Computed values

## RbKBrI (#123), (110) face, thickness t = 6.9 Å
DFT-r2SCAN results
E_surf: 0.11 J m⁻²

## Cu4Al (P-3m1), (0001) surface, 20.3 Å film
vdW-DF3-opt1 results
remark: doubtful: it includes the strain energy of another functional's geometry
E_surf: 1.71 J m⁻²

## Ag2InBS4 (#82), (100) face, thickness t = 5.5 Å
r2SCAN+D4 results
E_surf: 0.60 J m⁻²

## Ru (#166), (0001) face, thickness t = 17.1 Å
rev-vdW-DF2 results
E_surf: 2.87 J m⁻²